NiAl (CsCl prototype), Σ3 (111)[1-10] symmetric tilt grain boundary, Sn on Ni site (areal solute density 1/0.57 nm⁻²) was studied in GGA-PBEsol (remark: not checked against measurements), where its E_seg,min (from a substitutional site in bulk NiAl, negative if bound) equals -1.28 eV.